DFT results

According to r2SCAN+rVV10, Nb2Ni3RhAl6 in I4mm has a DOS near EF (about ±0.4 eV) of 0.453 states/eV per atom.
At the r2SCAN level, HfZrTi2Ge2Si6 in C2 shows a DOS near EF (about ±0.4 eV) of 0.328 states/eV per atom, a highest Gamma-point phonon wavenumber of the calculated cell of 386.6 cm-1 and a mixing enthalpy with respect to C2 HfTiGeSi3 and C2 ZrTiGeSi3 of 0.150 meV per atom.
At the r2SCAN level, Sc2Co2MnFeGe4 in C222 (remark: not the ground state) shows a DOS near EF (about ±0.4 eV) of 0.545 states/eV per atom, a near-EF spin polarization of -15.18 %, a highest Gamma-point phonon wavenumber of the calculated cell of 318.0 cm-1 and a largest on-site spin moment of 3.392 μ_B.
At the HSE06 level, L12 PtPd3 shows a DOS near EF (about ±0.4 eV) of 1.277 states/eV per atom.
At the r2SCAN level, Mg2RhAl3 in R-3m shows a DOS near EF (about ±0.4 eV) of 0.321 states/eV per atom.
At the PBEsol level, WCuIrRh in F222 shows a DOS near EF (about ±0.4 eV) of 0.481 states/eV per atom.
According to optB88-vdW, Y6SbAs3Se2 in C2 has a DOS near EF (about ±0.4 eV) of 0.304 states/eV per atom.
At the HSE12s level, Ca2ScAg3 in P4/mmm shows a DOS near EF (about ±0.4 eV) of 0.620 states/eV per atom.
According to rVV10, ZrPtSTe3 in Pm has a DOS near EF (about ±0.4 eV) of 0.289 states/eV per atom.
According to PBEsol, Y6C2NO3 in C2/m (pressure: 6 GPa) has a DOS near EF (about ±0.4 eV) of 0.130 states/eV per atom.
At the PBEsol level, NbSi5C6 in P3m1 shows a DOS near EF (about ±0.4 eV) of 0.201 states/eV per atom.
At the HSE06 level, Nb5RuCN5 in P3m1 shows a DOS near EF (about ±0.4 eV) of 0.415 states/eV per atom.
According to LDA, YLuZnIn in I-4m2 has a DOS near EF (about ±0.4 eV) of 0.667 states/eV per atom.
At the HSE06 level, Ta3NbAs4Se4 in Pm shows a DOS near EF (about ±0.4 eV) of 0.375 states/eV per atom.
According to r2SCAN+rVV10, HfTi4S4Se6 in P3m1 has a DOS near EF (about ±0.4 eV) of 0.286 states/eV per atom.
At the TM level, Ta3AlC2 MAX phase (pressure: 8 GPa) shows a DOS near EF (about ±0.4 eV) of 0.165 states/eV per atom.
At the r2SCAN level, TaGa2Al3 in P-4m2 shows a DOS near EF (about ±0.4 eV) of 0.397 states/eV per atom.
At the PBEsol level, Au2Ag8InSb in C2/m (remark: doubtful) shows a DOS near EF (about ±0.4 eV) of 0.248 states/eV per atom and a mixing enthalpy with respect to Cmmm AuAg4In and Cmmm AuAg4Sb of -2.527 meV per atom.
According to PBEsol, Ta3Co5 in Cmmm has a DOS near EF (about ±0.4 eV) of 0.917 states/eV per atom, a shear modulus (VRH average) of 70.88 GPa, a Hill Young's modulus EH of 194.5 GPa, a highest Gamma-point phonon wavenumber of the calculated cell of 241.8 cm-1, a ν_VRH of 0.372 and a longitudinal acoustic velocity (polycrystalline average) of 5.048 km s⁻¹.
At the MS-B86bl level, ScPt2Ni in Cmmm shows a DOS near EF (about ±0.4 eV) of 0.520 states/eV per atom, a near-EF spin polarization of -45.11 % and a largest on-site spin moment of 0.570 μ_B.
At the PBEsol+U+SOC level, ordered La5Mg0.5Cd0.5 in I4/mmm shows a DOS near EF (about ±0.4 eV) of 1.344 states/eV per atom.
At the LDA level, Co2Al2Ge in C2/m shows a DOS near EF (about ±0.4 eV) of 0.609 states/eV per atom.
At the r2SCAN level, ZrCo2Sn in I4/mmm shows a DOS near EF (about ±0.4 eV) of 0.289 states/eV per atom, a near-EF spin polarization of 39.13 % and a largest on-site spin moment of 1.235 μ_B.
According to WC, PtCu4 in I4/m has a DOS near EF (about ±0.4 eV) of 0.358 states/eV per atom.
According to PBEsol, Zr6Ta3Ir2Rh in Cmmm (ε_biax = +2.25% in the (100) plane, all other strains zero) has a DOS near EF (about ±0.4 eV) of 0.933 states/eV per atom, an E(ε) − E(0) of 20.41 meV per atom and an average in-plane normal stress (+ tensile, − compressive) of 7.460 GPa.
According to TM, SnCSi3 in Cm has a DOS near EF (about ±0.4 eV) of 0.124 states/eV per atom.
According to r2SCAN+rVV10, Sr2CuO2Se in P4/mmm has a DOS near EF (about ±0.4 eV) of 0.210 states/eV per atom.
At the HSE06 level, Pd2Ni4Zn5Cd in I4/mmm shows a DOS near EF (about ±0.4 eV) of 0.258 states/eV per atom and a mixing enthalpy with respect to P4/mmm PdNi2Zn3 and P4/mmm PdNi2Cd3 of 19.07 meV per atom.
At the PBEsol+SOC level, CrW3Sb8 in P422 (remark: not the ground state) shows a DOS near EF (about ±0.4 eV) of 0.702 states/eV per atom, a largest on-site spin moment of 2.785 μ_B and a maximum absolute local orbital moment of 0.021 μ_B.
According to MS-B86bl, InGaP2 in C2/m has a DOS near EF (about ±0.4 eV) of 0.480 states/eV per atom.
According to SCAN, L10 IrMn in P4/mmm has a DOS near EF (about ±0.4 eV) of 1.099 states/eV per atom and a largest on-site spin moment of 3.268 μ_B.
At the r2SCAN+rVV10 level, Hf2Ti3MoN6 in P-3m1 shows a DOS near EF (about ±0.4 eV) of 0.474 states/eV per atom.